Computed values

CH3 adspecies on the Al termination of Al3Ti(110) was studied in RPBE//rev-vdW-DF2 (remark: the same calculation in rev-vdW-DF2 missed its lab check on binding energies), where its G_ads (harmonic), 10 Pa, 200 °C equals -0.48 eV, its G_ads (harmonic), 10 Pa, 300 °C equals -0.26 eV and its G_ads (harmonic), 10 Pa, 400 °C equals -0.05 eV.
SiH3Cl adsorbed on Si-terminated TiSi(210) (axes b < c < a) was studied in optB88-vdW//rev-vdW-DF2 (remark: the same calculation in rev-vdW-DF2 missed its lab check on binding energies), where its G_ads (harmonic), 10 Pa, 200 °C equals -0.08 eV, its G_ads (harmonic), 10 Pa, 300 °C equals 0.18 eV and its G_ads (harmonic), 10 Pa, 400 °C equals 0.44 eV.
Within optB88-vdW//rev-vdW-DF2, TiF4 on a C54 TiSi2(131) surface terminated by both Si and Ti atoms (indexed with a < b < c) (remark: the same calculation in rev-vdW-DF2 missed its lab check on binding energies; some starts fell apart, so it may be short-lived) is found to have a G_ads (harmonic), 10 Pa, 200 °C of -1.42 eV, a G_ads (harmonic), 10 Pa, 300 °C of -1.17 eV and a G_ads (harmonic), 10 Pa, 400 °C of -0.92 eV.
cyclo-CH2CH2CH2CHCH adsorbed on Ru(0001) was studied in optB88-vdW//rev-vdW-DF2 (remark: the same calculation in rev-vdW-DF2 missed its lab check on binding energies), where its G_ads (harmonic), 10 Pa, 200 °C equals -0.11 eV, its G_ads (harmonic), 10 Pa, 300 °C equals 0.17 eV and its G_ads (harmonic), 10 Pa, 400 °C equals 0.44 eV.
the Al(CH3)2Cl/Ni(111) adsorption system was studied in rev-vdW-DF2 (remark: this method missed its lab check on binding energies; a bond is so stretched that an adsorbate may be little more than its pieces; a pose with a barely broken bond is lower; some starts fell apart, so it may be short-lived), where its G_ads (harmonic), 10 Pa, 200 °C equals -0.22 eV, its G_ads (harmonic), 10 Pa, 300 °C equals 0.04 eV and its G_ads (harmonic), 10 Pa, 400 °C equals 0.30 eV.
Within rev-vdW-DF2, adsorbed AlHF2 on Al/Co-terminated CoAl(110) (remark: this method missed its lab check on binding energies) is found to have a G_ads (harmonic), 10 Pa, 200 °C of -1.38 eV, a G_ads (harmonic), 10 Pa, 300 °C of -1.13 eV and a G_ads (harmonic), 10 Pa, 400 °C of -0.88 eV.
Within RPBE//rev-vdW-DF2, the SiH2Cl2/Mo(111) adsorption system (remark: the same calculation in rev-vdW-DF2 missed its lab check on binding energies; some starts fell apart, so it may be short-lived) is found to have a G_ads (harmonic), 10 Pa, 200 °C of 0.04 eV, a G_ads (harmonic), 10 Pa, 300 °C of 0.30 eV and a G_ads (harmonic), 10 Pa, 400 °C of 0.54 eV.
Within optB88-vdW//rev-vdW-DF2, cyclo[CH2CH2CH2CH2CH2] adsorbed on θ-phase CuAl2(001) with Al termination (remark: the same calculation in rev-vdW-DF2 missed its lab check on binding energies) is found to have a G_ads (harmonic), 10 Pa, 200 °C of 0.64 eV, a G_ads (harmonic), 10 Pa, 300 °C of 0.86 eV and a G_ads (harmonic), 10 Pa, 400 °C of 1.08 eV.
surface-bound MoOBr on (001)-oriented, Mo/N-terminated beta-phase Mo2N was studied in optB88-vdW//rev-vdW-DF2 (remark: the same calculation in rev-vdW-DF2 missed its lab check on binding energies), where its G_ads (harmonic), 10 Pa, 200 °C equals -4.40 eV, its G_ads (harmonic), 10 Pa, 300 °C equals -4.10 eV and its G_ads (harmonic), 10 Pa, 400 °C equals -3.80 eV.
Within r²SCAN+rVV10//rev-vdW-DF2, adsorbed TiI4 on Si/Ti-terminated Ti5Si3(0001) (remark: the same calculation in rev-vdW-DF2 missed its lab check on binding energies; run without spin, with rev-vdW-DF2's change with spin added; the program warned about an electronic state; some starts fell apart, so it may be short-lived) is found to have a G_ads (harmonic), 10 Pa, 200 °C of -2.34 eV, a G_ads (harmonic), 10 Pa, 300 °C of -2.07 eV and a G_ads (harmonic), 10 Pa, 400 °C of -1.79 eV.
cyclo[CH(SiI3)CHCHCHCH](ads) on TaSi2(10-12), Si-terminated was studied in r²SCAN+rVV10//rev-vdW-DF2 (remark: the same calculation in rev-vdW-DF2 missed its lab check on binding energies), where its G_ads (harmonic), 10 Pa, 200 °C equals -0.06 eV, its G_ads (harmonic), 10 Pa, 300 °C equals 0.28 eV and its G_ads (harmonic), 10 Pa, 400 °C equals 0.60 eV.
BH2OC(CH3)(CHC(CH3)(O)) adsorbed on Rh(211) was studied in optB88-vdW//rev-vdW-DF2 (remark: the same calculation in rev-vdW-DF2 missed its lab check on binding energies; some starts fell apart, so it may be short-lived), where its G_ads (harmonic), 10 Pa, 200 °C equals -1.14 eV, its G_ads (harmonic), 10 Pa, 300 °C equals -0.83 eV and its G_ads (harmonic), 10 Pa, 400 °C equals -0.54 eV.
Within optB88-vdW//rev-vdW-DF2, NbF3 adspecies on the Si termination of NbSi2(10-12) (remark: the same calculation in rev-vdW-DF2 missed its lab check on binding energies; the surface itself rearranges; some starts fell apart, so it may be short-lived) is found to have a G_ads (harmonic), 10 Pa, 200 °C of -1.92 eV, a G_ads (harmonic), 10 Pa, 300 °C of -1.62 eV and a G_ads (harmonic), 10 Pa, 400 °C of -1.33 eV.
Within r²SCAN+rVV10//rev-vdW-DF2, HMe-amd adsorbed on Al/Ir-terminated IrAl(110) (HMe-amd: N,N'-dimethylacetamidine) (remark: the same calculation in rev-vdW-DF2 missed its lab check on binding energies) is found to have a G_ads (harmonic), 10 Pa, 200 °C of -0.23 eV, a G_ads (harmonic), 10 Pa, 300 °C of 0.10 eV and a G_ads (harmonic), 10 Pa, 400 °C of 0.42 eV.
Al(CH3)2Cp adsorbed on Al-terminated RuAl(100) was studied in optB88-vdW//rev-vdW-DF2 (remark: the same calculation in rev-vdW-DF2 missed its lab check on binding energies), where its G_ads (harmonic), 10 Pa, 200 °C equals -0.17 eV, its G_ads (harmonic), 10 Pa, 300 °C equals 0.15 eV and its G_ads (harmonic), 10 Pa, 400 °C equals 0.46 eV.
Within optB88-vdW//rev-vdW-DF2, adsorbed PF3 on Co/Si-terminated CoSi2(110) (remark: the same calculation in rev-vdW-DF2 missed its lab check on binding energies) is found to have a G_ads (harmonic), 10 Pa, 200 °C of -0.19 eV, a G_ads (harmonic), 10 Pa, 300 °C of 0.06 eV and a G_ads (harmonic), 10 Pa, 400 °C of 0.31 eV.
SiCl4 adsorbed on Si-terminated NiSi2(111) was studied in optB88-vdW//rev-vdW-DF2 (remark: the same calculation in rev-vdW-DF2 missed its lab check on binding energies), where its G_ads (harmonic), 10 Pa, 200 °C equals 0.66 eV, its G_ads (harmonic), 10 Pa, 300 °C equals 0.89 eV and its G_ads (harmonic), 10 Pa, 400 °C equals 1.12 eV.
Ir(acac)3/Ir(211) (acac: acetylacetonate) was studied in rev-vdW-DF2 (remark: this method missed its lab check on binding energies), where its G_ads (harmonic), 10 Pa, 200 °C equals -1.53 eV, its G_ads (harmonic), 10 Pa, 300 °C equals -1.17 eV and its G_ads (harmonic), 10 Pa, 400 °C equals -0.81 eV.
Al(MeCp)(CH3)2 adsorbed on Al/Sc-terminated Al3Sc(111) was studied in optB88-vdW//rev-vdW-DF2 (remark: the same calculation in rev-vdW-DF2 missed its lab check on binding energies; some starts fell apart, so it may be short-lived), where its G_ads (harmonic), 10 Pa, 200 °C equals -0.16 eV, its G_ads (harmonic), 10 Pa, 300 °C equals 0.14 eV and its G_ads (harmonic), 10 Pa, 400 °C equals 0.44 eV.
SiF2I2 adsorbed on Si-terminated IrSi(011) (axes b < a < c) was studied in optB88-vdW//rev-vdW-DF2 (remark: the same calculation in rev-vdW-DF2 missed its lab check on binding energies), where its G_ads (harmonic), 10 Pa, 200 °C equals 0.58 eV, its G_ads (harmonic), 10 Pa, 300 °C equals 0.84 eV and its G_ads (harmonic), 10 Pa, 400 °C equals 1.09 eV.
the NO adsorbate on the Si termination of hexagonal MoSi2(10-11) was studied in RPBE//rev-vdW-DF2 (remark: the same calculation in rev-vdW-DF2 missed its lab check on binding energies; some starts fell apart, so it may be short-lived), where its G_ads (harmonic), 10 Pa, 200 °C equals -0.28 eV, its G_ads (harmonic), 10 Pa, 300 °C equals -0.02 eV and its G_ads (harmonic), 10 Pa, 400 °C equals 0.24 eV.
adsorbed CH3NHCHCH2 on Co/Si-terminated CoSi(100) was studied in r²SCAN+rVV10//rev-vdW-DF2 (remark: the same calculation in rev-vdW-DF2 missed its lab check on binding energies; the slab's lower magnetic state isn't used), where its G_ads (harmonic), 10 Pa, 200 °C equals -0.58 eV, its G_ads (harmonic), 10 Pa, 300 °C equals -0.29 eV and its G_ads (harmonic), 10 Pa, 400 °C equals -0.01 eV.
atomic Cl adsorbed on Ni/Si-terminated NiSi(010) (axes b < a < c) was studied in rev-vdW-DF2 (remark: this method missed its lab check on binding energies), where its G_ads (harmonic), 10 Pa, 200 °C equals -2.64 eV, its G_ads (harmonic), 10 Pa, 300 °C equals -2.43 eV and its G_ads (harmonic), 10 Pa, 400 °C equals -2.23 eV.
Within rev-vdW-DF2, the atomic Cl adsorbate on the Si-terminated PtSi(011) slab (axis setting b < a < c) (remark: this method missed its lab check on binding energies) is found to have a G_ads (harmonic), 10 Pa, 200 °C of -2.83 eV, a G_ads (harmonic), 10 Pa, 300 °C of -2.63 eV and a G_ads (harmonic), 10 Pa, 400 °C of -2.43 eV.
Within rev-vdW-DF2, AlHBr2 adsorbed on Al-terminated Al3Ta(110) (remark: this method missed its lab check on binding energies) is found to have a G_ads (harmonic), 10 Pa, 200 °C of -1.00 eV, a G_ads (harmonic), 10 Pa, 300 °C of -0.73 eV and a G_ads (harmonic), 10 Pa, 400 °C of -0.47 eV.
adsorbed CH2CHNH2 on Al/Ni-terminated NiAl(110) was studied in optB88-vdW//rev-vdW-DF2 (remark: the same calculation in rev-vdW-DF2 missed its lab check on binding energies), where its G_ads (harmonic), 10 Pa, 200 °C equals 0.56 eV, its G_ads (harmonic), 10 Pa, 300 °C equals 0.83 eV and its G_ads (harmonic), 10 Pa, 400 °C equals 1.10 eV.
Within optB88-vdW//rev-vdW-DF2, the HN(CH3)2/Co(0001) adsorption system (remark: the same calculation in rev-vdW-DF2 missed its lab check on binding energies) is found to have a G_ads (harmonic), 10 Pa, 200 °C of 0.14 eV, a G_ads (harmonic), 10 Pa, 300 °C of 0.40 eV and a G_ads (harmonic), 10 Pa, 400 °C of 0.65 eV.
Rh(acac)3 adsorbed on Si-terminated MnP-type RhSi(011) (axes b < a < c) (acac: acetylacetonate) was studied in optB88-vdW//rev-vdW-DF2 (remark: the same calculation in rev-vdW-DF2 missed its lab check on binding energies), where its G_ads (harmonic), 10 Pa, 200 °C equals -0.18 eV, its G_ads (harmonic), 10 Pa, 300 °C equals 0.18 eV and its G_ads (harmonic), 10 Pa, 400 °C equals 0.53 eV.
SiCl3CH3 adspecies on the Si termination of Mo5Si3(110) was studied in optB88-vdW//rev-vdW-DF2 (remark: the same calculation in rev-vdW-DF2 missed its lab check on binding energies), where its G_ads (harmonic), 10 Pa, 200 °C equals 0.68 eV, its G_ads (harmonic), 10 Pa, 300 °C equals 0.91 eV and its G_ads (harmonic), 10 Pa, 400 °C equals 1.15 eV.
cyclo-CH2CH2CH2CH2CH2CH2CHCH adsorbed on Cu(111) was studied in r²SCAN+rVV10//rev-vdW-DF2 (remark: the same calculation in rev-vdW-DF2 missed its lab check on binding energies), where its G_ads (harmonic), 10 Pa, 200 °C equals 0.21 eV, its G_ads (harmonic), 10 Pa, 300 °C equals 0.48 eV and its G_ads (harmonic), 10 Pa, 400 °C equals 0.74 eV.
Within rev-vdW-DF2, a HI surface species on ScSi(010) with Sc and Si in the topmost layer (axis lengths c < a < b) (remark: this method missed its lab check on binding energies) is found to have a G_ads (harmonic), 10 Pa, 200 °C of 0.37 eV, a G_ads (harmonic), 10 Pa, 300 °C of 0.58 eV and a G_ads (harmonic), 10 Pa, 400 °C of 0.80 eV.
Al(CH3CH(CH3)O)(N(CH3)2)2 adsorbed on Al-terminated γ-TiAl(110) was studied in RPBE//rev-vdW-DF2 (remark: the same calculation in rev-vdW-DF2 missed its lab check on binding energies), where its G_ads (harmonic), 10 Pa, 200 °C equals 0.48 eV, its G_ads (harmonic), 10 Pa, 300 °C equals 0.84 eV and its G_ads (harmonic), 10 Pa, 400 °C equals 1.19 eV.